Computed values

According to r2SCAN + spin-orbit coupling, TlIn<sub>5</sub>S<sub>8</sub> (Cm, #8) has a hole-band spin splitting of 6 meV, a conduction band spin-splitting energy of 11 meV and a CB spin-splitting coefficient α of 0.19 eV Å.
According to r2SCAN + spin-orbit coupling, C10H14N2O6 (C2) has a hole-band spin splitting of 0.00 meV and a conduction band spin-splitting energy of 0.00 meV.
According to r2SCAN + spin-orbit coupling, C<sub>10</sub>H<sub>8</sub>O<sub>2</sub> (P-1, #2) has a hole-band spin splitting of 0.00 meV, a spin-splitting parameter α of the valence band of 0.00 eV Å, a conduction band spin-splitting energy of 0.00 meV and a CB spin-splitting coefficient α of 0.00 eV Å.
At the r2SCAN + spin-orbit coupling level, YAsS<sub>3</sub> (Ama2, #40) shows a hole-band spin splitting of 0.00 meV, a spin-splitting parameter α of the valence band of 0.15 eV Å and a conduction band spin-splitting energy of 0.00 meV.
According to r2SCAN + spin-orbit coupling, Tl<sub>3</sub>Pb<sub>2</sub>PaS<sub>6</sub> (C2/m, #12) has a hole-band spin splitting of 0.00 meV, a spin-splitting parameter α of the valence band of 0.00 eV Å, a conduction band spin-splitting energy of 0.00 meV and a CB spin-splitting coefficient α of 0.00 eV Å.
According to r2SCAN + spin-orbit coupling, FeSn<sub>2</sub>(CN)<sub>6</sub> (P-3, #147) has a hole-band spin splitting of 0.00 meV, a spin-splitting parameter α of the valence band of 0.00 eV Å, a conduction band spin-splitting energy of 0.00 meV and a CB spin-splitting coefficient α of 0.00 eV Å.
According to r2SCAN + spin-orbit coupling, Fr<sub>2</sub>S<sub>3</sub> (Cmc2<sub>1</sub>, #36) has a hole-band spin splitting of 25 meV, a conduction band spin-splitting energy of 2 meV and a CB spin-splitting coefficient α of 0.06 eV Å.
At the r2SCAN + spin-orbit coupling level, Rb<sub>2</sub>Sn<sub>2</sub>SeS<sub>2</sub> (C2/m, #12) shows a hole-band spin splitting of 0.00 meV, a spin-splitting parameter α of the valence band of 0.00 eV Å, a conduction band spin-splitting energy of 0.00 meV and a CB spin-splitting coefficient α of 0.00 eV Å.
According to r2SCAN + spin-orbit coupling, SrGeO<sub>3</sub> (P2<sub>1</sub>/c, #14) has a hole-band spin splitting of 0.00 meV, a spin-splitting parameter α of the valence band of 0.00 eV Å, a conduction band spin-splitting energy of 0.00 meV and a CB spin-splitting coefficient α of 0.00 eV Å.
According to r2SCAN + spin-orbit coupling, BaSrZrS<sub>4</sub> (I4mm, #107) has a hole-band spin splitting of 0.00 meV and a conduction band spin-splitting energy of 0.00 meV.
According to r2SCAN + spin-orbit coupling, AsTeS<sub>2</sub> (P1, #1) has a hole-band spin splitting of 47 meV, a conduction band spin-splitting energy of 32 meV and a CB spin-splitting coefficient α of 0.83 eV Å.
At the r2SCAN + spin-orbit coupling level, C<sub>22</sub>H<sub>8</sub>F<sub>8</sub>I<sub>4</sub> (P-1, #2) shows a hole-band spin splitting of 0.00 meV, a spin-splitting parameter α of the valence band of 0.00 eV Å, a conduction band spin-splitting energy of 0.00 meV and a CB spin-splitting coefficient α of 0.00 eV Å.
According to r2SCAN + spin-orbit coupling, CsNa2BSe3 (Pmmn) has a hole-band spin splitting of 0.00 meV, a spin-splitting parameter α of the valence band of 0.00 eV Å, a conduction band spin-splitting energy of 0.00 meV and a CB spin-splitting coefficient α of 0.00 eV Å.
At the r2SCAN + spin-orbit coupling level, Ba<sub>3</sub>BiAs (P2<sub>1</sub>/c, #14) shows a hole-band spin splitting of 0.00 meV, a spin-splitting parameter α of the valence band of 0.00 eV Å, a conduction band spin-splitting energy of 0.00 meV and a CB spin-splitting coefficient α of 0.00 eV Å.
According to r2SCAN + spin-orbit coupling, Rb2K3NpO6 (C2/m) has a hole-band spin splitting of 0.00 meV, a spin-splitting parameter α of the valence band of 0.00 eV Å, a conduction band spin-splitting energy of 0.00 meV and a CB spin-splitting coefficient α of 0.00 eV Å.
At the r2SCAN + spin-orbit coupling level, SrSnSeS (Pmm2, #25) shows a hole-band spin splitting of 19 meV and a conduction band spin-splitting energy of 160 meV.
At the r2SCAN + spin-orbit coupling level, Cs2ThI4Br2 (C2/m) shows a hole-band spin splitting of 0.00 meV, a spin-splitting parameter α of the valence band of 0.00 eV Å, a conduction band spin-splitting energy of 0.00 meV and a CB spin-splitting coefficient α of 0.00 eV Å.
At the r2SCAN + spin-orbit coupling level, Hg<sub>5</sub>O<sub>4</sub>Cl<sub>2</sub> (Ibam, #72) shows a hole-band spin splitting of 0.00 meV, a spin-splitting parameter α of the valence band of 0.00 eV Å, a conduction band spin-splitting energy of 0.00 meV and a CB spin-splitting coefficient α of 0.00 eV Å.
According to r2SCAN + spin-orbit coupling, Rb3VO3S (P21/m) has a hole-band spin splitting of 0.00 meV, a spin-splitting parameter α of the valence band of 0.00 eV Å, a conduction band spin-splitting energy of 0.00 meV and a CB spin-splitting coefficient α of 0.00 eV Å.
According to r2SCAN + spin-orbit coupling, C<sub>32</sub>H<sub>26</sub>N<sub>2</sub> (P-1, #2) has a hole-band spin splitting of 0.00 meV, a spin-splitting parameter α of the valence band of 0.00 eV Å, a conduction band spin-splitting energy of 0.00 meV and a CB spin-splitting coefficient α of 0.00 eV Å.
According to r2SCAN + spin-orbit coupling, AgBiO<sub>2</sub> (P2<sub>1</sub>/m, #11) has a hole-band spin splitting of 0.00 meV, a spin-splitting parameter α of the valence band of 0.00 eV Å, a conduction band spin-splitting energy of 0.00 meV and a CB spin-splitting coefficient α of 0.00 eV Å.
According to r2SCAN + spin-orbit coupling, LiBaH<sub>3</sub> (Pm-3m, #221) has a hole-band spin splitting of 0.00 meV, a spin-splitting parameter α of the valence band of 0.00 eV Å, a conduction band spin-splitting energy of 0.00 meV and a CB spin-splitting coefficient α of 0.00 eV Å.
According to r2SCAN + spin-orbit coupling, NaCa<sub>3</sub>SbO<sub>6</sub> (R-3c, #167) has a hole-band spin splitting of 0.00 meV, a spin-splitting parameter α of the valence band of 0.00 eV Å, a conduction band spin-splitting energy of 0.00 meV and a CB spin-splitting coefficient α of 0.00 eV Å.
At the r2SCAN + spin-orbit coupling level, Cs<sub>2</sub>PdPt<sub>2</sub>S<sub>4</sub> (Fmmm, #69) shows a hole-band spin splitting of 0.00 meV, a spin-splitting parameter α of the valence band of 0.00 eV Å, a conduction band spin-splitting energy of 0.00 meV and a CB spin-splitting coefficient α of 0.00 eV Å.
According to r2SCAN + spin-orbit coupling, ScV3O9 (C2/c) has a hole-band spin splitting of 0.00 meV, a spin-splitting parameter α of the valence band of 0.00 eV Å, a conduction band spin-splitting energy of 0.00 meV and a CB spin-splitting coefficient α of 0.00 eV Å.
According to r2SCAN + spin-orbit coupling, ThNF (R-3m, #166) has a hole-band spin splitting of 0.00 meV, a spin-splitting parameter α of the valence band of 0.00 eV Å, a conduction band spin-splitting energy of 0.00 meV and a CB spin-splitting coefficient α of 0.00 eV Å.
At the r2SCAN + spin-orbit coupling level, (NH<sub>3</sub>OH)C<sub>3</sub>H<sub>2</sub>O<sub>2</sub>N<sub>9</sub> (P1, #1) shows a hole-band spin splitting of 0.00 meV and a conduction band spin-splitting energy of 0.00 meV.
According to r2SCAN + spin-orbit coupling, La<sub>4</sub>Zn<sub>3</sub>O<sub>9</sub> (Pnma, #62) has a hole-band spin splitting of 0.00 meV, a spin-splitting parameter α of the valence band of 0.00 eV Å, a conduction band spin-splitting energy of 0.00 meV and a CB spin-splitting coefficient α of 0.00 eV Å.
According to r2SCAN + spin-orbit coupling, Na<sub>2</sub>In<sub>2</sub>Te<sub>3</sub>S (C2, #5) has a hole-band spin splitting of 10 meV, a spin-splitting parameter α of the valence band of 0.27 eV Å, a conduction band spin-splitting energy of 7 meV and a CB spin-splitting coefficient α of 0.30 eV Å.
At the r2SCAN + spin-orbit coupling level, Rb<sub>2</sub>PdPt<sub>2</sub>S<sub>4</sub> (Fmmm, #69) shows a hole-band spin splitting of 0.00 meV, a spin-splitting parameter α of the valence band of 0.00 eV Å, a conduction band spin-splitting energy of 0.00 meV and a CB spin-splitting coefficient α of 0.00 eV Å.
At the r2SCAN + spin-orbit coupling level, Na<sub>2</sub>LiZnBr<sub>5</sub> (Cmc2<sub>1</sub>, #36) shows a hole-band spin splitting of 0.00 meV, a conduction band spin-splitting energy of 0.00 meV and a CB spin-splitting coefficient α of 0.10 eV Å.
At the r2SCAN + spin-orbit coupling level, CsIOF<sub>4</sub> (Pnma, #62) shows a hole-band spin splitting of 0.00 meV, a spin-splitting parameter α of the valence band of 0.00 eV Å, a conduction band spin-splitting energy of 0.00 meV and a CB spin-splitting coefficient α of 0.00 eV Å.